Q: What does DFT-HSE06 give for the Hf<sub>Al</sub>-v<sub>Al</sub> complex in AlN (charge 0, spin 1, about Cs symmetry, nucleus: Hf with 5 N at 1.95 to 2.60 Å, part of the defect, 4.3 Å from the atom with the most spin)?
A: The spin density integrated over the atom's Voronoi cell is 0.004 electrons and the d-orbital spin population in the atom's PAW sphere is 0.003 electrons.

Task: estimate the r2SCAN on HSE06 geometries result for the Au<sub>Si</sub>-Cr<sub>i</sub> complex in Si (charge +1, spin 1, about C3v symmetry, nucleus: Si with 4 Si at 2.34 to 2.41 Å and 1 Cr at 2.50 Å, 2.5 Å from the atom with the most spin, mean of 3 alike) (remark: may be spin-contaminated).
Answer: spin density integrated over the atom's Voronoi cell 0.041 electrons

Task: estimate the DFT-HSE06 result for interstitial Ag in beta-Si3N4 (space group P63/m) (charge -2, spin 1/2, about Cs symmetry, nucleus: Si with 4 N at 1.69 to 1.75 Å, 3.2 Å from the atom with the most spin, mean of 2 alike) (remark: this charge is never the stable one).
Answer: spin density integrated over the atom's Voronoi cell 0.009 electrons, s-projected spin magnetization within the atom's PAW sphere 0.004 electrons, p-projected spin magnetization within the atom's PAW sphere 0.005 electrons and d-orbital spin population in the atom's PAW sphere 0.001 electrons

Task: estimate the r2SCAN on HSE06 geometries result for B on C's site next to Be on Si's site in 4H-SiC (space group P63mc) (4H polytype, charge 0, spin 1/2, on the hexagonal site of Si and the quasi-cubic site of C, about Cs symmetry, nucleus: Si with 3 C at 1.87 to 1.90 Å and 1 B at 1.93 Å, 1.93 Å from the atom with the most spin) (remark: this charge is never the stable one; probably depends on the cell's size).
Answer: spin density integrated over the atom's Voronoi cell 0.000 electrons

Task: estimate the DFT-HSE06 result for the Zr<sub>Y</sub>-O<sub>i</sub> complex in cubic O<sub>3</sub>Y<sub>2</sub> (space group Ia-3, #206) (charge 0, spin 1/2, on the Y site with 6 O at a mean 2.28 Å, about C1 symmetry, nucleus: Zr with 7 O at 2.12 to 2.25 Å, part of the defect, 2.12 Å from the atom with the most spin) (remark: this charge is never the stable one).
Answer: spin density integrated over the atom's Voronoi cell -0.017 electrons, s-projected spin magnetization within the atom's PAW sphere -0.003 electrons, p-projected spin magnetization within the atom's PAW sphere -0.001 electrons and d-orbital spin population in the atom's PAW sphere -0.012 electrons

Q: What does PBEsol on HSE06 geometries give for Co on Si's site in Si2N2O (space group Cmc21) (charge 0, spin 5/2, about C1 symmetry, nucleus: Si with 1 O at 1.62 Å and 3 N at 1.71 to 1.73 Å, 3.06 Å from the atom with the most spin)?
A: The spin density integrated over the atom's Voronoi cell is 0.021 electrons.

Q: What does DFT-HSE06 give for the La<sub>Zr</sub>-H<sub>i</sub> complex in monoclinic O<sub>2</sub>Zr (charge -1, spin 1/2, about C1 symmetry, nucleus: Zr with 7 O at 2.09 to 2.27 Å, 3.32 Å from the atom with the most spin) (remark: this charge is never the stable one)?
A: The spin density integrated over the atom's Voronoi cell is 0.132 electrons, the s-projected spin magnetization within the atom's PAW sphere is 0.009 electrons, the p-projected spin magnetization within the atom's PAW sphere is 0.001 electrons, the d-orbital spin population in the atom's PAW sphere is 0.086 electrons and the f-projected spin magnetization within the atom's PAW sphere is 0.001 electrons.

Q: What does DFT-HSE06 give for the S<sub>O</sub>-Cu<sub>i</sub> complex in monoclinic HfO<sub>2</sub> (charge +2, spin 1/2, on the O site with 3 Hf at a mean 2.08 Å, about C1 symmetry, nucleus: Cu with 3 O at 1.91 to 1.95 Å, 1 S at 2.25 Å and 2 Hf at 2.60 to 2.61 Å, part of the defect and with the most spin)?
A: The spin density integrated over the atom's Voronoi cell is 0.565 electrons, the s-projected spin magnetization within the atom's PAW sphere is -0.002 electrons, the p-projected spin magnetization within the atom's PAW sphere is -0.007 electrons and the d-orbital spin population in the atom's PAW sphere is 0.592 electrons.

Task: estimate the PBEsol on HSE06 geometries result for the point defect Ni<sub>C</sub> in cubic diamond (C) (charge 0, spin 1, about C3v symmetry, nucleus: Ni with 4 C at 1.76 to 1.77 Å, part of the defect and with the most spin).
Answer: spin density integrated over the atom's Voronoi cell 0.723 electrons

Task: estimate the PBEsol on HSE06 geometries result for the Al<sub>Si</sub>-N<sub>O</sub> complex in tetragonal O<sub>4</sub>SiZr (space group I4<sub>1</sub>/amd, #141) (charge +3, spin 1/2, about C1 symmetry, nucleus: Si with 4 O at 1.62 to 1.64 Å, 3.04 Å from the atom with the most spin).
Answer: spin density integrated over the atom's Voronoi cell 0.001 electrons

Task: estimate the PBEsol on HSE06 geometries result for the point defect Ca<sub>Sn</sub> in cassiterite (O<sub>2</sub>Sn) (charge 0, spin 1, about C2v symmetry, nucleus: Sn with 6 O at 1.99 to 2.08 Å, 4.78 Å from the atom with the most spin, mean of 2 alike).
Answer: spin density integrated over the atom's Voronoi cell -0.001 electrons

Task: estimate the DFT-HSE06 result for Co on Hf's site in HfSiO4 (space group I41/amd) (charge -3, spin 1, about C2v symmetry, nucleus: Co with 6 O at 2.15 to 2.28 Å, part of the defect and with the most spin).
Answer: spin density integrated over the atom's Voronoi cell 1.956 electrons, s-projected spin magnetization within the atom's PAW sphere 0.004 electrons, p-projected spin magnetization within the atom's PAW sphere 0.005 electrons and d-orbital spin population in the atom's PAW sphere 1.947 electrons